Computed values

hydrogen-passivated Si0.5Ge0.5(100)-2×1 surface (one H on each dimer atom), surface Ge atom (bonded to H, 2 Ge and Si; level with the surface's top heavy atom)
functional: r2SCAN+rVV10
remark: one random arrangement of the alloy
bond length Ge-H: 1.54 Å
shortest bond length Ge-Ge: 2.44 Å
longest bond length Ge-Ge: 2.45 Å
bond length Ge-Si: 2.45 Å